Calculated properties

r2SCAN+rVV10 predicts that RbBiZnS3 in P21/m has a theoretical energy gap of 2.29 eV. HSE06 hybrid DFT predicts that Rb3PO4 in Pnma has a theoretical energy gap of 5.42 eV. HSE06 hybrid DFT gives Cu₂HgSiS₄ in I4̄2m, #121 a theoretical energy gap of 1.56 eV. HSE06 hybrid DFT predicts that ZnCo₂SbO₆ in P1, #1 (remark: In HSE06's run a moment on Co fell from 1.95 to 0.01 μB. In many like cases that we examined, a state that kept its moment lay lower in HSE06, so this gap may be a higher state's, and far off) has a theoretical energy gap of 3.14 eV. HSE06 hybrid DFT gives K₃Ce₂PuTe₆ in C2/m, #12 a theoretical energy gap of 1.89 eV. r2SCAN+rVV10 gives Y₆FeBr₁₀ in P1̄, #2 a theoretical energy gap of 0.27 eV. r2SCAN meta-GGA predicts that La₆ZnAl₅ in Cmmm, #65 has a theoretical energy gap of 0.00 eV. HSE06 hybrid DFT gives CsC₂O₂ in C2/m, #12 a theoretical energy gap of 4.22 eV. HSE06 hybrid DFT gives Ga₂OsO₆ in P4₂/mnm, #136 a theoretical energy gap of 1.01 eV. HSE06 hybrid DFT predicts that MgBe₂S₃ in Cc, #9 has a theoretical energy gap of 4.11 eV. HSE06 hybrid DFT gives K₂IrBr₆ in C2/m, #12 a theoretical energy gap of 0.54 eV. HSE06 hybrid DFT gives Tl3UGe2Te6 in C2/m a theoretical energy gap of 0.54 eV. HSE06 hybrid DFT predicts that MgAlVO₄ in Imma, #74 has a theoretical energy gap of 3.00 eV. HSE06 hybrid DFT predicts that Ga₂TeSeS in Cc, #9 has a theoretical energy gap of 2.58 eV. HSE06 hybrid DFT predicts that BaZrSe₃ in Pm3̄m, #221 has a theoretical energy gap of 0.68 eV. r2SCAN meta-GGA predicts that Ho₄Rh₇Ge₆ in Im3̄m, #229 (remark: 4f levels left out) has a theoretical energy gap of 0.00 eV. HSE06 hybrid DFT predicts that ordered BeSnAs₁.₅P₀.₅ in C2, #5 has a theoretical energy gap of 1.36 eV. HSE06 hybrid DFT gives Mg₅Ti₁₃O₃₀ in Cm, #8 a theoretical energy gap of 0.91 eV. HSE06 hybrid DFT gives CrTa₂O₅N in Cm, #8 a theoretical energy gap of 3.21 eV. HSE06 hybrid DFT gives NaRuH₂Cl₈ in C2/m, #12 a theoretical energy gap of 1.73 eV. HSE06 hybrid DFT predicts that CsLuNiO₃ in Cmcm, #63 has a theoretical energy gap of 3.49 eV. HSE06 hybrid DFT gives Zr3Pd4Bi4 in I-42m a theoretical energy gap of 0.55 eV. HSE06 hybrid DFT predicts that BaPr₂PtO₅ in P4/mbm, #127 (remark: 4f levels left out) has a theoretical energy gap of 3.70 eV. HSE06 hybrid DFT predicts that ordered Sn₀.₅Ge₀.₅Cl₂ in C2/m, #12 has a theoretical energy gap of 3.19 eV. r2SCAN meta-GGA predicts that Cr₃Co₁₃ in Amm2, #38 has a theoretical energy gap of 0.00 eV. HSE06 hybrid DFT gives Gd₂CF₂ in P3̄m1, #164 a theoretical energy gap of 1.85 eV. HSE06 hybrid DFT predicts that NaPbAuS₂ in P2/c, #13 has a theoretical energy gap of 1.41 eV. HSE06 hybrid DFT gives CuNbO3 in Pnma a theoretical energy gap of 1.42 eV. When CuNbO3 (monoclinic, C2/m) is measured, the band gap is 2.0 eV. r2SCAN+rVV10 predicts that Ca₃BiN in P6₃/mmc, #194 has a theoretical energy gap of 0.84 eV. HSE06 hybrid DFT predicts that AlS in Imm2, #44 has a theoretical energy gap of 2.23 eV. r2SCAN+U predicts that AcMnO₄ in I4₁/amd, #141 has a theoretical energy gap of 1.68 eV. r2SCAN meta-GGA gives TaNb₁₄Ru in P4/mmm, #123 a theoretical energy gap of 0.00 eV.